- ordered Mo₀.₂₅W₀.₇₅ in Immm, +2% biaxial strain in the (010) plane: r2SCAN (remark: without LO-TO splitting) ω_max(Γ) 243 1/cm
- ordered InP₀.₄As₀.₂Sb₀.₄ in R3m: r2SCAN ΔE_f -0.28 eV/atom